ZrS₃ (zirconium trisulphide) [P2₁/m], +1% (001) biaxial strain | MACE-MPA-0+D3(BJ) (machine-learned potential) (remark: without LO-TO splitting) | highest optical phonon frequency at Γ: 491 cm-1 [measured: unstrained ZrS3 (P21/m): highest zone-centre phonon 527 cm⁻¹ (298 K, Ag mode, Raman)]